According to mBJ, CsK2Ag3C6 (C2/m) (at the lattice parameters of RbK2Ag3C6) has a computed band gap Eg of 3.2 eV.

According to HSE06, RuAl2 (Fddd) (+2.4% [010] uniaxial strain) has a computed Eg^dir of 1.717 eV, a strain energy per atom of 7.318 meV per atom and a uniaxial normal stress (compression negative) of 6.979 GPa.

According to PBEsol, Ag2ZnSnS2Te2 (P1) has a ΔEf of -0.2 eV atom⁻¹.

At the TM level, Cu2CrS4 (I-42m) shows a computed band gap Eg of 0.3 eV.

According to PBEsol+DMFT, Mn3P (Cmcm) (-0.8% [010] uniaxial strain) has a maximum dynamically screened moment of a d shell in the paramagnetic state of 1.760 μ_B, a maximum short-time (τ = 0) d-shell moment of 2.556 μ_B and a m*/m_band of 3.798.

At the PET-MAD-S 1.6 (machine-learned potential) level, Fr2AgF6 (Fm-3m) shows a lowest zone-centre optic mode frequency (negative when imaginary) of -132.8 cm⁻¹.

According to PBEsol+DMFT, ZrCr2B4 (Immm) has a maximum dynamically screened moment of a d shell in the paramagnetic state of 0.604 μ_B, a maximum short-time (τ = 0) d-shell moment of 2.014 μ_B and a m*/m_band of 1.510.

According to LAK, Ti2PSb (P63/mmc) (+2% uniaxial strain along [11-20]) has a cell volume per atom of 19 A^3/atom.

According to rMS-RPBEl, SnMo2S5Te (P3m1) (remark: doubtful: it includes the strain energy of another functional's geometry) has a ΔEf of -0.3 eV atom⁻¹.

According to SCAN0, PbMgSe2 (Pmc2_1) has a computed band gap Eg of 3.2 eV.

According to TASK, HfZr2SSe5 (P3m1) has a harmonic mean of the directional hole effective masses of 0.330 m0.

According to DD-RSH-CAM, BiCrCl6 (C2) has a computed band gap Eg of 4.7 eV.